Computed values

DFT-r2SCAN gives Hf2(CN2)N2 (space group P-3m1) a density-of-states mass of the electrons of 1.78 mₑ, a density-of-states mass of the holes of 4.10 mₑ, an electrons' least distance to the next band, among the states near their edge of 1.14 eV, an electron mass in the lightest direction of 0.65 mₑ, an electron mass in the heaviest direction of 3.76 mₑ and a distance from the electrons' edge to the other spin's of 0.00 eV.

r²SCAN+rVV10, without spin-orbit coupling, at 300 K predicts that Cd2ZnS3 (space group Imm2) has a density-of-states mass of the electrons of 0.17 mₑ and a density-of-states mass of the holes of 1.17 mₑ.

r²SCAN+rVV10 gives orthorhombic Ba₂SiO₄ a density-of-states mass of the electrons of 0.71 mₑ, a density-of-states mass of the holes of 11.27 mₑ, an electrons' least distance to the next band, among the states near their edge of 0.19 eV, an electron mass in the lightest direction of 0.59 mₑ, an electron mass in the heaviest direction of 0.98 mₑ and a distance from the electrons' edge to the other spin's of 0.00 eV.

DFT-r2SCAN gives Rb2AgBiCl6 (space group Fm-3m) a density-of-states mass of the electrons of 1.00 mₑ, a density-of-states mass of the holes of 1.15 mₑ, a mean hole mass in r2SCAN of 0.45 mₑ, an electrons' least distance to the next band, among the states near their edge of 1.73 eV, an electron mass in the lightest direction of 0.40 mₑ and an electron mass in the heaviest direction of 0.40 mₑ.